r²SCAN predicts that ordered Al0.5Ga0.5Te (space group P4/nmm) ((2,2) superlattice) has a V/N of 25 Å³ per atom.
MACE-MPA-0 (machine-learned potential) gives Co8FeAg (space group P2/m) ((1,1) superlattice) a V/N of 12 Å³ per atom.
GGA-PBEsol gives PdAuIn3 (space group P2/m) (1 + 1 superlattice) a V/N of 21 Å³ per atom.
SevenNet-l3i5 (machine-learned potential) gives Co2Al2Ge (space group P-3m1) a V/N of 14 Å³ per atom.